PBE0-D3(BJ) on r2SCAN+rVV10 geometries run on amorphous sp²-BN, one He atom, most stable location in one simulation box, center-to-nearest-atom distance in undisturbed glass: 2.76 Å, shortest contact: He···B 2.76 Å (remark: not checked against measurements; the glass is a bond-switching model) finished: solution energy (relative to the free gas, negative if bound) = -0.02 eV
DFT (r2SCAN) run on iridium interstitial in amorphous ZrB2, relaxation started from the biggest holes in the network, averaged over sites (remark: not checked against measurements; a learned potential made the glass) finished: E_sol (ref. bulk Ir) = -0.83 eV
RPBE on r2SCAN geometries run on titanium disilicide (TiSi2) in Fddd, Mn incorporated on the Ti sublattice (remark: not checked against measurements) finished: Mn impurity formation energy, referenced to bulk Mn and bulk Ti = 1.08 eV
HSE06 on r2SCAN geometries run on ruthenium interstitial in amorphous Si4O5N2, +2 charge state, Fermi level at the middle of the gap, averaged over supercells using the most stable site in each (remark: not checked against measurements; a learned potential made the glass) finished: solution energy relative to a free ruthenium atom = -0.51 eV
optB86b-vdW on r2SCAN geometries run on scandium trialuminide (Al3Sc) in Pm-3m, Rh incorporated on the Sc sublattice (remark: not checked against measurements) finished: Rh impurity formation energy, referenced to bulk Rh and bulk Sc = 0.97 eV
DFT (r2SCAN) run on tungsten interstitial in amorphous Ru72B28, relaxation started from the biggest holes in the network, averaged over sites (remark: not checked against measurements; a learned potential made the glass) finished: E_sol (ref. bulk W) = 0.79 eV, saddle-point solution energy of the lowest-barrier hop vs. bulk W = 2.68 eV
PBEsol on r2SCAN geometries run on interstitial Al atom in a-SiC:H with 42% H, +1 charge state, Fermi level at the middle of the gap, averaged over supercells using the most stable site in each (remark: not checked against measurements; the glass is a bond-switching model) finished: E_sol (ref. bulk Al) = 1.51 eV, solution energy relative to a free aluminum atom = -2.30 eV
PBE0-D3(BJ) on r2SCAN+rVV10 geometries run on a-C:H with 36 at.% H (modeled as C96H54), one HF molecule, most stable location in one simulation box, center-to-nearest-atom distance in undisturbed glass: 2.1 Å, shortest contact: H···C 1.95 Å (remark: not checked against measurements; the glass is a bond-switching model) finished: solution energy (relative to the free gas, negative if bound) = -0.35 eV
PBE0-D3(BJ) on r2SCAN+rVV10 geometries run on amorphous SiO2, one He atom, at one cell's lowest site, centred 3.23 Å from the nearest atom of the undisturbed glass, closest contact He to O 3.23 Å (remark: not checked against measurements; a learned potential made the glass) finished: solution energy (relative to the free gas, negative if bound) = -0.05 eV
DFT (r2SCAN) run on nickel monoaluminide (NiAl) in Pm-3m, nitrogen trapped by the aluminum vacancy, N neighbors: 2 Ni + 3 Al, one Ni relocated (Ni site → Al site), incl. vacancy formation energy, μ(N) from NH3 (reactant) and H2 (product), μ(Al) from elemental Al (remark: not checked against measurements) finished: solution energy E_sol excluding zero-point energy = 3.64 eV, ZPE-corrected solution energy = 3.22 eV
PBE0-D3(BJ) on r2SCAN+rVV10 geometries run on amorphous Si44N62H26 (a model of SiN:H at 20 at.% H concentration), one NH3 molecule, most stable location in one simulation box, center-to-nearest-atom distance in undisturbed glass: 0.93 Å, shortest contact: N···H 1.89 Å (remark: not checked against measurements; the glass is a bond-switching model; for the intact gas, which may also react with the glass; counted from a lower form of the glass) finished: solution energy (relative to the free gas, negative if bound) = -0.63 eV
DFT (r2SCAN) run on tungsten interstitial in amorphous TaC, relaxation started from the biggest holes in the network, averaged over sites (remark: not checked against measurements; a learned potential made the glass; the glass settled further at some sites) finished: E_sol (ref. bulk W) = -0.12 eV
PBEsol on rescaled r2SCAN geometries run on hafnium(III) nitride (HfN) in Fm-3m, fluorine trapped by the hafnium vacancy, F coordinated by 3 Hf and 4 N, vacancy formation energy included, F referenced to F2 gas and removed Hf to elemental Hf (remark: not checked against measurements) finished: solution energy E_sol excluding zero-point energy = 1.10 eV, energy of solution corrected for zero-point vibrations using r2SCAN frequencies = 1.15 eV
HSE06 on r2SCAN geometries run on extra Mo atom in PSG with P:Si = 1:8, +3 charge state, Fermi level at the middle of the gap, averaged over supercells using the most stable site in each (remark: not checked against measurements; the glass is a bond-switching model) finished: solution energy relative to a free molybdenum atom = 0.43 eV
rev-vdW-DF2 on r2SCAN+rVV10 geometries run on organosilicate glass (SiCOH) with two methyl groups to three Si (modelled as Si27C18O45H54), one Cl2 molecule, at one cell's lowest site, centred 2.87 Å from the nearest atom of the undisturbed glass, closest contact Cl to O 2.72 Å (remark: not checked against measurements; the glass is a bond-switching model; for the intact gas, which may also react with the glass) finished: solution energy (relative to the free gas, negative if bound) = -0.46 eV
PBEsol on r2SCAN geometries run on an extra Rb atom in amorphous Al2O3, charge +1, Fermi level at mid-gap, mean over cells' lowest sites (remark: not checked against measurements; a learned potential made the glass) finished: E_sol (ref. bulk Rb) = -0.71 eV, solution energy relative to a free rubidium atom = -1.54 eV